First-principles data

According to DFT-HSE06, C6H10NNaO9S in P-1 has a calculated lowest direct bandgap of 3.35 eV and a calculated E_gap with SO coupling of 3.35 eV. At the DFT-HSE06 level, SrBi₂O(BO₃)₂ in P6₃/m shows a calculated lowest direct bandgap of 4.07 eV, a calculated E_gap with SO coupling of 3.38 eV and a calculated lowest direct bandgap including spin-orbit interaction of 3.40 eV. According to DFT-r2SCAN, the sodium manganese neptunium sulfide Na₂MnNp₂S₆ in C2/m has a calculated lowest direct bandgap of 0.90 eV and a calculated E_gap with SO coupling of 0.84 eV. At the DFT-HSE06 level, NaTlCO₃ in C2/m shows a calculated lowest direct bandgap of 3.50 eV, a calculated E_gap with SO coupling of 2.71 eV and a calculated lowest direct bandgap including spin-orbit interaction of 3.30 eV. At the DFT-HSE06 level, C₁₁H₁₂O₇S in P2₁/m shows a calculated lowest direct bandgap of 4.53 eV and a calculated E_gap with SO coupling of 4.49 eV. At the DFT-HSE06 level, Cs₂ReO₂F₄ in C2/m shows a calculated lowest direct bandgap of 3.83 eV. According to DFT-HSE06, finnemanite (Pb₅As₃O₉Cl) has a calculated lowest direct bandgap of 3.78 eV, a calculated E_gap with SO coupling of 3.40 eV and a calculated lowest direct bandgap including spin-orbit interaction of 3.54 eV. According to r²SCAN+rVV10, the rubidium erbium indium iodide Rb₂ErInI₆ in R3̄ (remark: 4f levels left out) has a calculated lowest direct bandgap of 2.78 eV, a calculated E_gap with SO coupling of 2.65 eV and a calculated lowest direct bandgap including spin-orbit interaction of 2.66 eV. According to DFT-HSE06, C15H10ClNO2 in P-1 has a calculated lowest direct bandgap of 2.56 eV and a calculated E_gap with SO coupling of 2.56 eV. At the DFT-HSE06 level, Cu₂ZrTe₂S in C2/m shows a calculated lowest direct bandgap of 1.00 eV, a calculated E_gap with SO coupling of 0.70 eV and a calculated lowest direct bandgap including spin-orbit interaction of 0.94 eV. According to DFT-HSE06, Hg₃SnS₂F₆ in P3̄m1 has a calculated lowest direct bandgap of 4.89 eV, a calculated E_gap with SO coupling of 4.54 eV and a calculated lowest direct bandgap including spin-orbit interaction of 4.77 eV. At the DFT-HSE06 level, the lithium silver technetium chloride LiAgTcCl₆ in P3̄1c shows a calculated lowest direct bandgap of 2.65 eV. At the DFT-HSE06 level, the rubidium lithium rhodium fluoride Rb₂LiRhF₆ in R3̄m shows a calculated lowest direct bandgap of 4.49 eV, a calculated E_gap with SO coupling of 4.38 eV and a calculated lowest direct bandgap including spin-orbit interaction of 4.38 eV. At the DFT-HSE06 level, Fr2CdS2 in Ibam shows a calculated lowest direct bandgap of 2.97 eV, a calculated E_gap with SO coupling of 2.85 eV and a calculated lowest direct bandgap including spin-orbit interaction of 2.91 eV. According to DFT-HSE06, LaY2PuO8 in Cmmm has a calculated lowest direct bandgap of 2.14 eV. According to DFT-HSE06, the rubidium indium titanium bromide RbIn₂TiBr₆ in P1̄ has a calculated lowest direct bandgap of 2.45 eV.